Simulation summary

compound, space group, case, method, result
Cu2Ag, #139, on the lattice of Pd2Ag, rMS-RPBEl, electronic density of states near the Fermi level (within about 0.2 eV) 0.338 states/eV per atom; mean Fermi speed 9.540 10⁵ m/s
Pt2Al3, #194, at 3 GPa, DFT (PBEsol), electronic density of states near the Fermi level (within about 0.2 eV) 0.404 states/eV per atom
Nb3Hf3GeSi2, #189, -, DFT (PBEsol), electronic density of states near the Fermi level (within about 0.2 eV) 0.515 states/eV per atom
Ba2Au3In4Ga, P-4m2, -1% biaxial strain in the (100) plane, DFT (PBEsol), electronic density of states near the Fermi level (within about 0.2 eV) 0.519 states/eV per atom; average in-plane stress (σ_xx + σ_yy)/2 (tensile > 0) -1.060 GPa